SiH<sub>2</sub>Cl<sub>2</sub> adsorbed on the Cu (111) facet was studied in r2SCAN+rVV10//rev-vdW-DF2 (remark: the same calculation in rev-vdW-DF2 missed its lab check on binding energies), where its ΔG<sub>ads</sub> (harmonic approximation, 200 °C, 10 Pa) equals 0.32 eV, its ΔG<sub>ads</sub> (harmonic approximation, 300 °C, 10 Pa) equals 0.57 eV and its ΔG<sub>ads</sub> (harmonic approximation, 400 °C, 10 Pa) equals 0.81 eV.

Substitutional Ag on the W site at the 1/2⟨111⟩ edge dislocation in W (Im-3m, #229) (Burgers vector 1/2⟨111⟩, line along ⟨112⟩, glide plane (110), one defect per 7.7 Å of line) was studied in PBEsol, where its nearest-neighbor distance of Ag in the bulk equals 2.77 Å and its Löwdin charge of Ag in the bulk equals 0.62 e.

the ClOF + O⁺ + 2e⁻ channel in the electron ionization of gas-phase ClO<sub>2</sub>F was studied in CCSD(T)//ωB97X-D3(BJ) (remark: not checked against measurements), where its thermodynamic threshold energy at 0 K equals 16.49 eV.

Within PBEsol + Boltzmann transport with a constant mean free path, Ti<sub>6</sub>O (titanium oxide) (P-31m, #162) (r2SCAN structure) (remark: the same calculation in r2SCAN missed its lab check; the mean Hall coefficient's sign depends on the scattering that is assumed; so anisotropic that a polycrystal's value can lie far from the mean) is found to have an ordinary R<sub>H</sub> at 295 K (H ∥ a, low-field limit, negative if electron-like) of -0.667 ×10⁻¹⁰ m³/C, a 295 K low-field ordinary Hall coefficient (B along c, electrons negative, holes positive) of 4.95 ×10⁻¹⁰ m³/C and an ordinary Hall effect (OHE) coefficient averaged over orientations at 295 K (weak field, negative for electrons) of 1.21 ×10⁻¹⁰ m³/C.

Within transition-state theory on r2SCAN+rVV10, the reaction [C4H9S]* + HfCl4 → Cl* + [C4H9S]HfCl3 at a full inhibitor layer of butanethiol (bound by BuSH → C4H9S* + H*; 4.4 per nm²), less one molecule per cell, on NiSi(010) without adsorbates, in the Pnma convention that takes b as the shortest axis (1.13 nm² cell, gas at 10 Pa) (remark: not checked against measurements; from a constrained structure, not a true saddle; the reference layer relaxed to a lower form; the slab has a lower form; with estimated vibrations) is found to have an Arrhenius activation energy for reaction from the adsorbed state (250 °C) of 0.53 eV, a log10 of the frequency factor for reaction of the adsorbed molecule in s⁻¹ at 250 °C of 13.1, a log k (base 10, k in s⁻¹) for the surface reaction from the adsorbed state at 250 °C of 8.0 and a lg of the reactive collision probability at the surface at 250 °C of -6.0.

Within r2SCAN+rVV10//rev-vdW-DF2, the dissociation of adsorbed CH<sub>2</sub>C(C)OH into adsorbed CHC(C)OH and H on Ir(211) (remark: the same calculation in rev-vdW-DF2 missed its lab check) is found to have an E<sub>TS</sub> − E<sub>IS</sub>, with the adsorbed reactant as initial state of 0.04 eV.

Re segregated at the Σ7 (21-30)[0001] symmetric tilt grain boundary in hcp Ru (substituting on the most compressed Ru site, one solute atom per 0.61 nm²) was studied in r²SCAN (remark: this method missed its lab check), where its segregation energy relative to a substitutional site in bulk Ru (negative = favorable segregation) equals -0.08 eV.

the gas-phase dissociative electron attachment e⁻ + SnMe3(GeH3) → SnMe2(GeH3) + CH3⁻ was studied in ωB97M-V//ωB97X-D3(BJ) (remark: not checked against measurements), where its thermodynamic threshold energy at 0 K equals 2.86 eV.

The reaction MoCl5 → MoCl4* + Cl* at a full inhibitor layer of C6H6 (bound by C6H6 → C6H5* + ½ H2; 2.6 per nm²) on bare (110) face of molybdenum (1.54 nm² cell, gas at 10 Pa) was studied in transition-state theory on r2SCAN+rVV10 (remark: not checked against measurements; an upper limit; the inhibitors move aside, over an unknown barrier; with estimated vibrations), where its lg of the reactive collision probability at the surface at 400 °C equals 0.0.

Within r²SCAN, a Ga atom (neighbours O at 1.83, 1.86, 1.86 and 1.87 Å; nearest metal Ga at 3.05 Å; 4.07 Å from the defect) at an O vacancy (charge +1; the missing O was bonded to 3 Ga; nearest metals Ga at 1.7 Å, Ga at 1.9 Å, Ga at 2.4 Å, Ga at 3.3 Å and Ga at 3.6 Å) in amorphous form of Ga<sub>2</sub>O<sub>3</sub> (remark: a learned potential made the glass; this form is never the stable one in HSE06) is found to have a s-like net spin within the atom's PAW radius of 0.005 electrons, a p-orbital spin population in the atom's PAW sphere of 0.004 electrons and a d component of the site-projected spin magnetisation (PAW sphere) of 0.001 electrons.

Within r2SCAN+rVV10, Cr on Mo's site in 3R-MoS2 (R3m) is found to have a N<sub>unpaired</sub> (q = 0) of 0.0, a N<sub>unpaired</sub> (q = -1) of 1 and a Cr local moment for q = -1 (PAW sphere) of 1.47 μ_B.

Within r2SCAN on HSE06 geometries, Co<sub>Ga</sub> in wurtzite GaN (P6<sub>3</sub>mc, #186) (charge 0, spin 2, about Cs symmetry, nucleus: N with 1 Co at 1.94 Å and 3 Ga at 1.94 to 1.96 Å, 1.94 Å from the atom with the most spin) is found to have a ¹⁴N NQCC of -0.44 MHz and a net spin within the atom's Voronoi cell of 0.217 electrons.

Within ωB97M-V//ωB97X-D3(BJ), gaseous WO2F2 (name: difluorodioxotungsten) (remark: not checked against measurements) is found to have a first vertical ionization energy of 12.23 eV, an adiabatic ionization energy of 11.90 eV, a vertical electron affinity (VEA) of 0.69 eV, an adiabatic electron affinity (AEA) of 1.80 eV and an E(neutral) − E(anion) at the anion's equilibrium geometry of 2.87 eV.

Within HSE06 on r2SCAN geometries, an O atom (neighbours Ga at 1.82 Å (which has 3 O), Zn at 1.94 Å (4 O), Zn at 2.02 Å (4 O); 5.92 Å from the defect) at an O vacancy holding one H (charge 0; as H on metal; the missing O was bonded to 1 Ga and 3 Zn; nearest metals Ga at 1.7 Å, Zn at 2.2 Å, Zn at 2.3 Å, Zn at 2.7 Å and Zn at 3.3 Å) in non-crystalline Ga-Zn oxide of metal composition Ga:Zn = 1:5 (remark: a learned potential made the glass; it may ionize in a larger cell; this form is never the stable one in HSE06) is found to have a s-like net spin within the atom's PAW radius of 0.006 electrons and a p-orbital spin population in the atom's PAW sphere of 0.084 electrons.

Interstitial N in cubic Y2O3 (Ia-3) was studied in r²SCAN (remark: the spin is unsure; a lower state may be missing; the guest may have taken a host atom's site), where its N<sub>unpaired</sub> (q = -3) equals 0.0.

wurtzite GaN containing 50 at.% scandium relative to total cations ((0001) film at -1% biaxial strain, one quasi-random Ga24Sc24N48 cell, lowest unconstrained path found for polarization reversal in 48 formula units) was studied in HSE06 on r2SCAN+rVV10 geometries (remark: not checked against measurements), where its ΔE<sub>sw</sub> (switching barrier) equals 70.2 meV per formula unit.

An Al atom (bonded to 3 C, and to N of the surface) of intact adsorbed AlMe3 on β-Si<sub>3</sub>N<sub>4</sub> (0001) surface without adsorbates (coverage 0.67 per nm²) was studied in r2SCAN+rVV10 (remark: the surface is metastable, as it has a lower form; at best metastable, as a reacted form is lower), where its distance from Al to its nearest bonded C neighbour equals 1.92 Å, its longest Al–C bond equals 2.19 Å, its r(Al_ads–N_surf) equals 1.87 Å and its height above the topmost non-hydrogen atom of the adsorbate-free surface equals 1.7 Å.

Within PBEsol, diffusion of the interstitial H in bulk diamond-cubic Si (charge 0) (remark: not checked against measurements) is found to have an E<sub>m</sub> of 0.23 eV.

the reaction MoO2(NH2)* → MoO2(NH)* + H* on Mo/N-terminated β-Mo2N(001) was studied in RPBE//rev-vdW-DF2, where its E<sub>TS</sub> − E<sub>IS</sub>, with the adsorbed reactant as initial state equals 1.35 eV.

The mean spectrum of 8 random O atoms in non-crystalline In-Zn oxide of metal composition In:Zn = 1:3 (defect-free, quenched sample 3, 1 eV broadening, energy scale calibrated to ZnO's measured peak) was studied in r2SCAN with a full core hole (remark: not checked against measurements; a learned potential made the glass), where its O K-edge XAS cross section at the maximum of the sole peak equals 0.93 Mb.

Ru substituting for Ni at the Σ5 (310)[001] symmetric tilt grain boundary in NiAl with the CsCl structure (one solute atom per 0.78 nm²) was studied in r²SCAN (remark: not checked against measurements), where its E<sub>seg</sub> at the most stable segregation site, relative to a substitutional site in bulk NiAl (negative if bound) equals -0.40 eV.

the reaction SiCl3CH3* → SiCl2CH3* + Cl* on Ru/Si-terminated CsCl-type RuSi(110) was studied in rev-vdW-DF2 (remark: this method missed its lab check; DFT didn't follow the whole path), where its E<sub>TS</sub> − E<sub>IS</sub>, with the adsorbed reactant as initial state equals 0.65 eV and its E<sub>TS</sub> − E(gas-phase reactant) equals 0.18 eV.

oxygen vacancy (V_O) in amorphous indium gallium zinc oxide with In:Ga:Zn = 2:3:1 (Fermi level at the conduction band minimum, against ½O2) was studied in DD-PBE0 (remark: a learned potential made the glass; not checked against measurements), where its σ over samples of min E<sub>f</sub> + E<sub>m</sub> (long-range), charge +2 equals 0.19 eV.

SiH3N(CH3)2 adsorbed on Si-terminated IrSi(011) (axes b < a < c) precovered with 3.8 PF3 per nm² (1.57 nm² cell) was studied in optB88-vdW//rev-vdW-DF2 (remark: the same calculation in rev-vdW-DF2 missed its lab check on clean surfaces; a pose with a barely broken bond is lower; an adsorbed state may be short-lived; it may split as it lands), where its adsorption energy penalty vs. the clean surface (positive = weaker binding) equals 0.62 eV.